Calculated properties

compound & system & method & remark & E(0/-1) − E$_{V}$, with E$_{V}$ of In$_{0.5}$Ga$_{0.5}$As [eV] & E(-1/-2) − E$_{V}$, with E$_{V}$ of In$_{0.5}$Ga$_{0.5}$As [eV] \\
\hline
an As dangling bond (backed by one As, one Ga and one In) with Se in place of the As near the interface of Al2O3 on As-terminated In0.5Ga0.5As(001) & 1.3 Å into the In0.5Ga0.5As from interface 2, the lower As-terminated (001) face of In0.5Ga0.5As against Al2O3 & TASK & one site in one model; a metastable level in HSE06; the same calculation in HSE06 missed its lab check & 0.64 & 0.50 \\